Calculated properties

compound	space group	system	functional	specific surface energy [J/m2]
orthorhombic ordered Ga0.5Al0.5N	Pmc2_1	(010) surface plane, 10.9 Å film	PBEsol	1.83